Computed values

1. α-Al₂O₃, Al-site Y next to an O-site vacancy, total magnetic moment 1 μB for q = +3 and 0 μB for q = +2: HSE06 (remark: from an extrapolated curve; such values missed their lab check) structural relaxation energy of the q = +3 state from the atomic positions of the q = +2 state 1.29 eV, dimensionless Huang–Rhys coupling constant S for the defect relaxing in charge state +3 from its charge +2 geometry 20
2. 4H-SiC (#186), Si-site Sc next to a C-site vacancy, hk configuration, C(h) and Si(k) sites, total magnetic moment 0 μ_B for q = +1 and 1 μ_B for q = 0: HSE06 (remark: such values missed their lab check) structural relaxation energy of the q = +1 state from the atomic positions of the q = 0 state 0.50 eV, dimensionless Huang–Rhys coupling constant S for the defect relaxing in charge state +1 from its charge 0 geometry 11, 1D effective phonon energy ħΩ, charge +1, +1/0 CCD 42 meV, structural relaxation energy of the q = 0 state from the atomic positions of the q = +1 state 0.47 eV, dimensionless Huang–Rhys coupling constant S for the defect relaxing in charge state 0 from its charge +1 geometry 9.9, 1D effective phonon energy ħΩ, charge 0, +1/0 CCD 41 meV